{"compound": "Ir(CH2CHCH2)(CH2CHCH)* → Ir(CH2CHCH2)* + CH2CHCH* on Ir(111)", "method": "rev-vdW-DF2", "Ir-C bond length in the transition state (breaking bond) [angstrom]": 2.75, "TS imaginary mode frequency with a frozen slab (absolute value) [cm-1]": 161, "q_ads(TS), net Bader charge [e]": -0.08, "zero-point energy correction to the forward activation energy [eV]": -0.03}